[ωB97X-D3(BJ)] the gas-phase oxidative addition RhH(PF3)3 + CH4 → RhH2(CH3)(PF3)3: C-H distance (broken bond, in the product) = 2.53 Å, C-H Mayer bond order (broken bond, in the product) = 0.04, Rh-C distance (new bond in the product) = 2.15 Å, Rh-C Mayer bond order (new bond in the product) = 0.87, Rh-H distance (new bond in the product) = 1.58 Å, Rh-H Mayer bond order (new bond in the product) = 0.84
[ωB97X-D3(BJ)] transition state of the gas-phase abstraction Rh(EtCp)(chd) + CH3 → Rh(cyclo[C(CH2CH2)CHCHCHCH])(chd) + CH4, doublet path; chd: 1,3-cyclohexadiene: C-H distance (breaking bond) = 1.33 Å, C-H Mayer bond order (breaking bond) = 0.53, C-H distance (forming bond) = 1.37 Å, C-H Mayer bond order (forming bond) = 0.53
[ωB97X-D3(BJ)] reactant complex of the gas-phase abstraction Ta((CH3)3CN)(N(CH3)2)3 + OH → Ta(CH3C(CH2)(CH3)N)(N(CH3)2)3 + H2O, doublet: C-H distance (bond that the reaction breaks) = 1.10 Å, C-H Mayer bond order (bond that the reaction breaks) = 0.96, O-H distance (bond that the reaction forms) = 3.89 Å, O-H Mayer bond order (bond that the reaction forms) = 0.00
[ωB97X-D3(BJ)] gas-phase abstraction Ni(Me-amd)2 + H → Ni(CH3NC(CH2)NCH3)(Me-amd) + H2, Me-amd: N,N'-dimethylacetamidinate: C-H distance (reacting bond in the first reactant) = 1.10 Å, C-H Mayer bond order (reacting bond in the first reactant) = 0.94, Hirshfeld charge on the Ni in the first reactant = 0.18 e, Hirshfeld charge on the C at the reaction site in the first reactant = -0.10 e